the reaction N2H4* → 2 NH2* on Ir(111) precovered with 3.1 acac per nm² (1.61 nm² cell, acac: acetylacetonate) was studied in harmonic transition-state theory on rev-vdW-DF2 (remark: this method missed its lab check on clean surfaces' barriers; the layer rearranges into a higher form than its reference, and a lower one may exist; the layer has a lower arrangement that the search missed; the search may have missed a lower arrangement of the layer), where its decadic logarithm of the forward rate coefficient in s⁻¹ at 200 °C equals 8.1, its decadic logarithm of the forward rate coefficient in s⁻¹ at 300 °C equals 9.0 and its decadic logarithm of the forward rate coefficient in s⁻¹ at 400 °C equals 9.7. Within harmonic transition-state theory on optB88-vdW//rev-vdW-DF2, the reaction Rh(C2H4)2(Cp)* + O* → Rh(cyclo[CCHCHCHCH])(C2H4)2* + OH* on Rh(100) (remark: the same calculation in rev-vdW-DF2 missed its lab check on barriers; an adsorbate's ring lies on the surface, and has nearly left its metal) is found to have a log10 of the forward rate constant in s⁻¹ at 200 °C, per site at unit coverages of 1.5, a log10 of the forward rate constant in s⁻¹ at 300 °C, per site at unit coverages of 3.3, a log10 of the forward rate constant in s⁻¹ at 400 °C, per site at unit coverages of 4.6 and a common logarithm of the rate constant of the back reaction in s⁻¹ per site, at 300 °C and unit coverages of -2.6. HCHO* dissociation to HCO* + H* on PF3/Mo(110) with 3.6 PF3 species/nm² (1.12 nm² cell) was studied in harmonic transition-state theory on r²SCAN+rVV10//rev-vdW-DF2 (remark: the same calculation in rev-vdW-DF2 missed its lab check on clean surfaces' barriers), where its decadic logarithm of the forward rate coefficient in s⁻¹ at 200 °C equals 8.9, its decadic logarithm of the forward rate coefficient in s⁻¹ at 300 °C equals 9.6, its decadic logarithm of the forward rate coefficient in s⁻¹ at 400 °C equals 10.2 and its common logarithm of the rate constant of the back reaction in s⁻¹ per site, at 300 °C and unit coverages equals 5.3. the reaction TiCpCl3* → Ti(cyclo[CCHCHCHCH])Cl3* + H* on Si-terminated C54-TiSi2(111) precovered with 13.9 H per nm² (1.36 nm² cell) was studied in harmonic transition-state theory on r²SCAN+rVV10//rev-vdW-DF2 (remark: the same calculation in rev-vdW-DF2 missed its lab check on clean surfaces' barriers; the surface itself rearranges; the layer rearranges into a higher form than its reference, and a lower one may exist; may include a further rebuilding of the surface; no saddle was found on the path; may be too fast, as any rise to the separated fragments isn't counted), where its decadic logarithm of the forward rate coefficient in s⁻¹ at 200 °C equals -2.6, its decadic logarithm of the forward rate coefficient in s⁻¹ at 300 °C equals 0.0, its decadic logarithm of the forward rate coefficient in s⁻¹ at 400 °C equals 1.9 and its common logarithm of the reaction probability per surface collision from the gas phase at 300 °C, layer blocking not included equals -12.4. CH3CH2I(a) → CH2CH2I(a) + H(a) on the Ru(0001) surface with a preadsorbed iodine density of 4.9 atoms/nm² (1.02 nm² cell) was studied in harmonic transition-state theory on optB88-vdW//rev-vdW-DF2 (remark: the same calculation in rev-vdW-DF2 missed its lab check on clean surfaces' barriers), where its decadic logarithm of the forward rate coefficient in s⁻¹ at 200 °C equals 1.4, its decadic logarithm of the forward rate coefficient in s⁻¹ at 300 °C equals 3.3, its decadic logarithm of the forward rate coefficient in s⁻¹ at 400 °C equals 4.7 and its common logarithm of the reaction probability per surface collision from the gas phase at 300 °C, layer blocking not included equals -7.1. Within harmonic transition-state theory on rev-vdW-DF2, the reaction Al(CH3)2Cl* → Al(CH3)Cl* + CH3* on Al/Ni-terminated NiAl(110) precovered with 7.5 Cl per nm² (0.94 nm² cell) (remark: this method missed its lab check on clean surfaces' barriers; the layer rearranges into a higher form than its reference, and a lower one may exist; an adsorbed state may be short-lived; only an estimate, as no saddle converged; may be too fast, as any rise to the separated fragments isn't counted) is found to have a decadic logarithm of the forward rate coefficient in s⁻¹ at 200 °C of 5.0, a decadic logarithm of the forward rate coefficient in s⁻¹ at 300 °C of 6.2 and a decadic logarithm of the forward rate coefficient in s⁻¹ at 400 °C of 7.1. Within harmonic transition-state theory on r²SCAN+rVV10//rev-vdW-DF2, the reaction CH3N(C)CH2CN(CH)CH3* → CH3N(C)CH2CNCH3* + CH* on Co(0001) (remark: the same calculation in rev-vdW-DF2 missed its lab check on barriers; its magnetic state may differ from rev-vdW-DF2's) is found to have a decadic logarithm of the forward rate coefficient in s⁻¹ at 200 °C of 5.2, a decadic logarithm of the forward rate coefficient in s⁻¹ at 300 °C of 6.6, a decadic logarithm of the forward rate coefficient in s⁻¹ at 400 °C of 7.6 and a common logarithm of the rate constant of the back reaction in s⁻¹ per site, at 300 °C and unit coverages of -1.9. the reaction HfH(NH2)CpCl2* → Hf(NH2)CpCl2* + H* on Hf/N-terminated HfN(100) was studied in harmonic transition-state theory on optB88-vdW//rev-vdW-DF2 (remark: the same calculation in rev-vdW-DF2 missed its lab check on barriers), where its decadic logarithm of the forward rate coefficient in s⁻¹ at 200 °C equals 3.7, its decadic logarithm of the forward rate coefficient in s⁻¹ at 300 °C equals 5.3, its decadic logarithm of the forward rate coefficient in s⁻¹ at 400 °C equals 6.4 and its common logarithm of the rate constant of the back reaction in s⁻¹ per site, at 300 °C and unit coverages equals 7.3. Within harmonic transition-state theory on RPBE//rev-vdW-DF2, HCl* → Cl* + H* on NiSi(111) (Ni/Si-terminated) with 6.9 Cl/nm² preadsorbed (1.16 nm² cell) (remark: the reactant is unbound in this method, so this means little) is found to have a decadic logarithm of the forward rate coefficient in s⁻¹ at 200 °C of 3.0, a decadic logarithm of the forward rate coefficient in s⁻¹ at 300 °C of 4.6 and a decadic logarithm of the forward rate coefficient in s⁻¹ at 400 °C of 5.7. Within harmonic transition-state theory on rev-vdW-DF2, CCHCHCHCHCC* → CHCHCHC* + CHCC* on the Al/Cu-terminated θ-CuAl2(101) surface (remark: this method missed its lab check on barriers; the surface itself rearranges; the barrier may be far too high, as the path may not begin at the reactant's lowest pose) is found to have a decadic logarithm of the forward rate coefficient in s⁻¹ at 200 °C of -0.7, a decadic logarithm of the forward rate coefficient in s⁻¹ at 300 °C of 1.6, a decadic logarithm of the forward rate coefficient in s⁻¹ at 400 °C of 3.2 and a common logarithm of the rate constant of the back reaction in s⁻¹ per site, at 300 °C and unit coverages of 3.4.